GW (G0W0@HSE06) run on orthorhombic Cd3SSe2 in Cmc21, No. 36, start: HSE06 finished: calculated bandgap = 2.28 eV
r2SCAN run on BaO3 in Aea2, (010) surface finished: ionisation energy = 4.65 eV
r2SCAN run on In2Ni3S2 shandite finished: formation energy from the elements = -0.49 eV/atom
r2SCAN+rVV10 run on trigonal Bi4Po7Sn in P-3m1, No. 164 finished: shear elastic modulus = 21 GPa, elastic modulus (E) = 52 GPa
r2SCAN run on rhombohedral Al2BaO7Sb2 in R32, No. 155, (0001) facet (remark: may be polar) finished: surface energy γ = 1.80 J/m^2
r2SCAN run on triclinic Ca4O11Ti4 in P1, No. 1 finished: shear elastic modulus = 86 GPa, elastic modulus (E) = 219 GPa
r2SCAN run on hexagonal BaPd5 in P6/mmm, No. 191 finished: formation energy from the elements = -0.36 eV/atom
r2SCAN run on tetragonal Ti2N (dititanium nitride) in P4/nmm, No. 129 finished: magnetic moment per atom = 0.00 μB/atom
r2SCAN run on rhombohedral Co2Fe2Ge in R-3m, No. 166, (11-20) facet finished: surface energy γ = 2.12 J/m^2
r2SCAN+rVV10 run on orthorhombic AgNbRb2Se4 in Fddd, No. 70 finished: formation energy from the elements = -1.08 eV/atom
r2SCAN run on rhombohedral NaBO2 (sodium metaborate) in R-3c, No. 167 finished: theoretical density = 2.56 g/cm³, decomposition energy ΔE_d (compound minus competing phases) = -30 meV/atom, cohesive energy (E_coh) = 5.66 eV/atom; vs lab value: density = 2.464 g/cm³ (hexagonal)
r2SCAN+rVV10 run on CuGaSiSe4 in I-4 finished: B_0 = 48 GPa
r2SCAN run on spinel zinc indate finished: B_0 = 157 GPa
r2SCAN run on tetragonal Br2Na4O in I4/mmm, No. 139 finished: theoretical density = 2.98 g/cm³, decomposition energy ΔE_d (compound minus competing phases) = 1 meV/atom, cohesive energy (E_coh) = 3.03 eV/atom
r2SCAN run on NbNiB3 in Cmcm (remark: the magnetic order is undecided) finished: largest local moment = 0.16 μ_B, spontaneous magnetization = 0.05 T, energy of the lowest non-ferromagnetic order relative to the ferromagnetic state = 3 meV per magnetic atom
r2SCAN run on orthorhombic CuHfSi in Pnma, No. 62, (1 0 1) facet finished: surface energy γ = 2.10 J/m^2
r2SCAN run on monoclinic Na4P2S6 (sodium hexathiohypodiphosphate) in C2/m, No. 12 finished: calculated bandgap = 3.19 eV
r2SCAN run on tetragonal Al2SiTi in I4/mmm, No. 139 finished: formation energy from the elements = -0.41 eV/atom
r2SCAN run on trigonal Sr3MgTa2O9 (strontium magnesium tantalate) in P-3m1, No. 164 finished: theoretical density = 6.84 g/cm³, decomposition energy ΔE_d (compound minus competing phases) = 10 meV/atom, cohesive energy (E_coh) = 6.55 eV/atom
HSE06 run on tetragonal MoO12W4 in I4/mmm, No. 139 finished: calculated bandgap = 0.00 eV
r2SCAN run on cubic AlCo2Ge in Fm-3m, No. 225 finished: B_0 = 197 GPa
AFQMC on cohesion (against r2SCAN+rVV10) run on tetragonal AgAlTe2 (silver aluminium telluride) in I-42d, No. 122 finished: ΔE_coh (AFQMC − DFT) = -0.12 eV/atom
HSE06 run on protoenstatite (magnesium metasilicate) finished: calculated bandgap = 6.63 eV; vs lab value: MgSiO3 (enstatite, Pbca): band gap = 8.8 eV (300 K, normal-incidence specular reflectance)
r2SCAN run on orthorhombic HfScSi2 in Amm2, No. 38 finished: cell volume per atom = 17.4 Å³ per atom